DFT results

Rb2KCu3Bi2 (R-3m), on the lattice of Rb2KCu3Sb2 by PBEsol+D3(BJ) → computed energy band gap 1.12 eV